Simulation summary

Crystal  Space group  Case  Functional  Remark  Result
amorphous Al2O3 with 7.2 OH per nm²  -  reaction [C5H7O2]* + Mo(cht)(CO)3 → [C5H7O2]Mo(cht)(CO)2* + CO (Mo(cht)(CO)3 = tricarbonyl(cycloheptatriene)molybdenum) at a full inhibitor layer of acetylacetone (enol) (bound by Hacac + OH* → C5H7O2* + H2O; 3.6 per nm²), less one molecule per cell,, 1.11 nm² cell  HSE06-D3(BJ)//r²SCAN+rVV10  not checked against measurements; a lower path may exist; one patch of a glass that a learned potential made; the slab has a lower form; the top may be a constrained point on the way into the layer  transition-state energy referenced to the reactants at infinite separation 2.11 eV
clean Si(100)-p(2×2) buckled-dimer surface after addition of 10.2 H atoms per nm²  -  recoil ejection of SiH2 from the surface, SiH2 group with 2 Si–Si bonds to the solid and its Si at 1.27 Å below the outermost atom, launched as a whole along the outward normal, 1.18 nm² surface cell, T = 0 K  r²SCAN+rVV10 on r²SCAN geometries  the same calculation in r2SCAN missed its lab check on differences between elements' cohesive energies  single-point removal energy of neutral SiH2 with no geometry optimization 5.30 eV
gaseous Co(tBu-dad)2  -  tBu-dad: 1,4-di-tert-butyl-1,4-diazabutadiene  ωB97M-V//PBE0-D3(BJ)  spin-contaminated  ground-spin-state multiplicity 2
a-InGaZnO4 model prepared by cooling at 270 K/ps  -  O atom (bonded to 2 In and 1 Ga; 2.26 Å from the defect) at an O vacancy holding two H (charge +2; as one H on metal and a hydroxyl; the missing O was bonded to 1 In, 1 Ga and 2 Zn; nearest metals Ga at 1.8 Å, In at 2.1 Å, Zn at 2.4 Å, Zn at 2.5 Å and In at 3.5 Å)  r2SCAN  not checked against measurements; a learned potential made the glass; without the cell's charged background, about 0.2 eV higher per unit of positive charge; with the core hole its sign may differ  initial-state O 1s core-level binding energy shift relative to the O average in the defect-free film 0.06 eV; defect-induced initial-state shift in the O 1s binding energy of the same atom 0.16 eV
aqueous complexation reaction [Ru(H2O)6]³⁺ + S2O3²⁻ = [Ru(S2O3)(H2O)5]⁺ + H2O  -  ligand, in any protonation state: thiosulfate  ωB97M-V/C-PCM//B3LYP-D4 with no outer waters  the same calculation in ωB97M-V/SMD missed its lab check  log10 of the association constant at 25 °C 37.5
third transition state in the aqueous cleavage of the Si-N bond of Si(OPO(OH)2)(OH)2-NHSiH3 (a cluster model of nitride in phosphoric acid) by HF2⁻  -  3 further explicit waters, etchant at 1 mol/L, associative path; at this point: Si-N breaks  B3LYP-D4/C-PCM  -  Si–N_LG distance (LG: leaving group) 2.563 angstrom; imaginary frequency (absolute value) 96 cm⁻¹
amorphous Si3N4 with 4.3×10¹⁴ cm⁻² NH2 and 4.3×10¹⁴ cm⁻² NH  -  reaction [CH3O3S]* + Hf(NMe2)4 → NMe2* + [CH3O3S]Hf(NMe2)3 (Hf(NMe2)4 = tetrakis(dimethylamido)hafnium) at a full inhibitor layer of methanesulfonic acid (bound by MeSO3H + NH2* → CH3SO3* + NH3; 3.4 per nm²), 1.16 nm² supercell, gas pressure 10 Pa  transition-state theory on rev-vdW-DF2//r²SCAN+rVV10  not checked against measurements; a higher saddle may lie on the way; an unconfirmed saddle; its edge-sharing tetrahedra may be unusually reactive; one patch of a glass that a learned potential made; the slab has a lower form; with estimated vibrations  log₁₀ of the net reaction rate per surface site (s⁻¹) at 150 °C, side reactions ignored -43.1; log₁₀ of the net reaction rate per surface site (s⁻¹) at 250 °C, side reactions ignored -36.1; log₁₀ of the net reaction rate per surface site (s⁻¹) at 350 °C, side reactions ignored -31.4
polar o-phase (Pca21) HfO2 (001) layer between two grounded Si-terminated MoSi2 (001) contacts  -  8 cation planes thick, tetragonal MoSi2 strained to fit the film, abrupt single-domain model, polarization counted from cubic fluorite  LDA on r²SCAN+rVV10 geometries  the same calculation in HSE06 missed its lab check  electron injection barrier at the electrode from which the polarization points away 1.56 eV; electron injection barrier at the electrode to which the polarization points 2.17 eV; hole Schottky barrier height with polarization pointing away from the interface 2.81 eV; depth of the valence-band maximum below the electrode Fermi level (P toward the interface) 2.19 eV
gaseous CH3CHCH2  -  10 Pa in 100 Pa of N2  unimolecular rate theory on ωB97M-V//PBE0-D3(BJ)  this method missed its lab check on main-group rates; faster routes may be missing  log k upper limit (base 10, k in s⁻¹) for total one-step unimolecular decomposition at 100 °C -34.7; log k upper limit (base 10, k in s⁻¹) for total one-step unimolecular decomposition at 200 °C -23.9; log k upper limit (base 10, k in s⁻¹) for total one-step unimolecular decomposition at 300 °C -16.9; log k upper limit (base 10, k in s⁻¹) for total one-step unimolecular decomposition at 400 °C -11.9; conservative (lower-bound) decomposition temperature, total one-step unimolecular rate of 0.01 s⁻¹ 765 °C
RhCl on the (111) surface of rhodium precovered with 4.0 iodine atoms per nm²  -  slab area 1.01 × 10⁻¹⁴ cm² per cell  r²SCAN+rVV10//rev-vdW-DF2  the same calculation in rev-vdW-DF2 missed its lab check on clean surfaces; the slab's lower magnetic state isn't used  formation energy E_f with respect to solid rhodium and gaseous HCl and H2 -0.05 eV; change in adsorption energy relative to the clean surface (positive = weaker binding) -0.16 eV
Mg on W's site in amorphous WN  -  mean over sites  r2SCAN  not checked against measurements; a learned potential made the glass; other atoms move most in some hops; some hops end in hardly any well; only 2 sites gave a value; sites were chosen for an easy hop of the host's atom  migration barrier into a neighboring W vacancy 0.08 eV; activation energy of the vacancy hop relative to that of W itself (difference in barriers minus vacancy binding) -0.86 eV
amorphous SiO2 with a methylated surface, used as a model of SiOCH, having 2.8 Si-CH3 and 1.4 OH per square nanometer  -  HfI4 adsorbed, 1.45 nm² of surface per supercell  transition-state theory on rev-vdW-DF2//r²SCAN+rVV10  not checked against measurements; one patch of a glass that a learned potential made; the slab may have a lower form  activation energy for molecular desorption from the Arrhenius equation at 250 °C 0.64 eV; log10 of the molecular desorption rate constant in s⁻¹ at 150 °C 10.2; log10 of the molecular desorption rate constant in s⁻¹ at 250 °C 11.7; log10 of the molecular desorption rate constant in s⁻¹ at 350 °C 12.7
elementary step Ru(C2H5)* + * → Ru(CH3CH)* + H* on Ru(0001)  -  -  r²SCAN+rVV10//rev-vdW-DF2  this method puts whole depositions too far uphill  ΔE of reaction with adsorbates at infinite separation -0.25 eV
amorphous HfO2 surface bearing 6.7 OH groups per nm²  -  reaction O-H* + Hf(NMe2)4 → O-Hf(NMe2)3* + HNMe2 (Hf(NMe2)4 = tetrakis(dimethylamido)hafnium) at a full inhibitor layer of CF3COOH (bound by CF3COOH + OH* → C2O2F3* + H2O; 4.2 per nm²), less one molecule per cell,, 1.19 nm² of surface per supercell  optB88-vdW//r²SCAN+rVV10  not checked against measurements; from a constrained structure, not a true saddle; one patch of a glass that a learned potential made  transition-state energy referenced to the reactants at infinite separation -0.62 eV; transition-state energy relative to the adsorbed state 0.57 eV; ΔE_TS, inhibited minus uninhibited surface, each at its best site 1.39 eV
Ta(HBr)NBr3(ads) → TaNBr3(ads) + HBr(ads) on ε-TaN(10-11) (N termination)  -  -  r²SCAN+rVV10//rev-vdW-DF2  this method puts whole depositions too far uphill  ΔE of reaction with adsorbates at infinite separation -1.00 eV
Ga2O3  C2/m  β-gallia-type structure, axes b < c < a, β = 104°, in hydrostatic tension  r2SCAN  -  minimum Christoffel stiffness over all directions and polarisations (3% mean linear strain) 15.1 GPa
amorphous-phase In2O3  -  O atom (bonded to 4 In; 2.73 Å from the defect) at an O vacancy holding two H (charge 0; as two H on metals; the missing O was bonded to 4 In; nearest metals In at 2.0 Å, In at 2.2 Å, In at 2.3 Å, In at 2.6 Å and In at 3.7 Å)  HSE06 on r²SCAN geometries  such values missed their lab check; a learned potential made the glass  ¹⁷O quadrupolar coupling constant C_Q 3.25 MHz
gas-phase reaction Nb(NtBu)Et3 → Nb(NtBu)HEt2 + C2H4  -  -  CCSD(T)//PBE0-D3(BJ)  not checked against measurements  heat of reaction at 298 K (ΔH, negative if exothermic) 110.0 kJ/mol
gaseous CH3C(CH2)(CH3)CHO  -  -  ωB97M-V//ωB97X-D3(BJ)  not checked against measurements  adiabatic ionization energy (AIE) including structural rearrangement of the cation 6.64 eV
a Si dangling bond (backed by two Si and one O) near the interface of SiO2 on Si(001)  -  1.2 Å into the Si from interface 1, total charge 0, reaction: Si• + H2 → Si-H + H  HISS  one path at one site in one model; the released atom ends up bonded, not free; the same calculation in HSE06 missed its lab check  initial-state energy relative to the isolated neutral dangling bond and gas-phase H2 0.09 eV; ΔE_TS vs. DB⁰ + H2(g) 1.00 eV; FS energy referenced to the separated reactants, neutral dangling bond and gas-phase H2 -0.42 eV; reaction energy from isolated reactants to isolated products 0.83 eV
H atom loss from gas-phase CF3CH=CHF to form CF3CCHF  -  parent molecule: (E)-1,3,3,3-tetrafluoropropene  B2GP-PLYP-D3(BJ)//ωB97X-D3(BJ)  not checked against measurements  D_0 4.95 eV
MeOH adsorbed on bare TiN(111), ending in Ti  -  coverage 1.08 per nm², reacted: split into CH3 (on Ti) and OH (on Ti), 1 C-O bond opened  RPBE  the same calculation in r2SCAN+rVV10 missed its lab check; the slab's magnetism is unchecked; other products may be lower  reactive adsorption energy E_ads vs. gas-phase adsorbate (more negative = stronger binding) -3.72 eV
V_O near the interface of m-HfO2 (001) over amorphous SiO2  -  2.2 Å into the amorphous SiO2 from interface 1, total charge 0, reaction: among the atoms of Si-Si + a free H atom, a step that breaks Si-Si and Si-O and forms Si-H  RPBE + transition-state theory with a kT/h prefactor  one path at one site in one model; a more direct path may be much lower; not checked against measurements  base-10 logarithm of the reverse rate constant (s⁻¹) including zero-point energy at 125 °C -0.1; base-10 logarithm of the reverse rate constant (s⁻¹) including zero-point energy at 400 °C 5.4
reaction MoH2Cp2* + O* → MoH2(cyclo[CCHCHCHCH])(Cp)* + OH* on Mo(110) precovered with 11.4 O per nm²  -  slab area 1.75 × 10⁻¹⁴ cm² per cell  harmonic transition-state theory on RPBE//rev-vdW-DF2  the layer rearranges into a lower form than its reference; the layer has a lower arrangement that the search missed; the layer rearranges into a higher form than its reference, and a lower one may exist; may be too fast, as any rise to the separated fragments isn't counted  log10 of the forward rate coefficient in s⁻¹ per surface site at 200 °C, for unit coverages of the reactants 1.2; log10 of the forward rate coefficient in s⁻¹ per surface site at 300 °C, for unit coverages of the reactants 3.5; log10 of the forward rate coefficient in s⁻¹ per surface site at 400 °C, for unit coverages of the reactants 5.1
wurtzite Al0.75Sc0.25N with B on 12.5% of the cation sites  -  stress-free, one quasi-random Al30Sc12B6N48 cell  HSE06  not checked against measurements  lattice parameter a 3.200 angstrom; cell length c 4.853 angstrom
In-doped Si3Ge (P-4m2, 1.5×10²¹ cm⁻³, 4.17% of Si sites substituted)  -  ordered alloy, periodic array of neutral dopants, site beside 2 Si and 2 Ge, at the undoped r2SCAN lattice, site symmetry mm2, no spin-orbit coupling  r2SCAN  not checked against measurements; another form is close in energy, and other methods may prefer it  rms hole–impurity matrix element times supercell volume at momentum transfer 0.81 Å⁻¹, 0.34 eV from the band edge 160 eV Å³
monoclinic (P21/c) Hf0.5Zr0.5O2 with Yb on 6.25% of the cation sites and compensating vacancies on 1.56% of the O sites  -  stress-free, one quasi-random Hf15Zr15Yb2O63 cell  LDA  not checked against measurements  energy relative to the polar orthorhombic Pca2_1 phase -35.9 meV per formula unit
La–Ir pair (neutral atoms, isolated)  -  lowest-lying state found, central collision (b = 0), energy in the centre-of-mass frame  scalar-relativistic LDA  not checked against measurements  classical turning point at 1000 eV 0.767 angstrom; classical turning point at 3000 eV 0.568 angstrom
rock-salt-structured MgO with Mg-site Be substitution (2 in 16 f.u.)  -  one quasi-random cell, (111) film clamped to the lattice of TiN, space group P1, pseudocubic axes a ≤ b ≤ c  PBEsol on r²SCAN+rVV10 geometries  this method missed its lab check  electronic dielectric constant along a 3.19; b-axis optical permittivity 3.19; ε_∞ along c 3.21
dissociation of adsorbed AlHCl2 into adsorbed AlHCl and Cl on the Al/Sc-terminated Al3Sc(111) surface  -  -  harmonic transition-state theory on optB88-vdW//rev-vdW-DF2  the same calculation in rev-vdW-DF2 missed its lab check on barriers  log10(k_f/s⁻¹) at 200 °C 11.7; log10(k_f/s⁻¹) at 300 °C 11.8; log10(k_f/s⁻¹) at 400 °C 11.9; log10(k_rev/s⁻¹) at 300 °C, per site at unit coverages 9.1; log10 of the reaction probability per incident gas molecule at 300 °C 0.0
B-Ta2O5  C2/c  interstitial K, with the pure elements as reservoirs  r²SCAN with HSE06 band edges  a lower state may be missing; not checked against measurements  formation energy with the Fermi level at midgap 0.01 eV; energetically most favorable charge state, Fermi level halfway between VBM and CBM 1 e
La-doped polar orthorhombic ZrO2 (Pca2₁) with La on 6.25% of cation sites and charge-compensating vacancies on 1.56% of O sites  -  (001) film, ε_xx = ε_yy = +3%, single SQS cell (Zr30La2O63)  r²SCAN+rVV10  not checked against measurements  lattice parameter a 5.459 angstrom; b lattice parameter 5.239 angstrom; cell length c 5.046 angstrom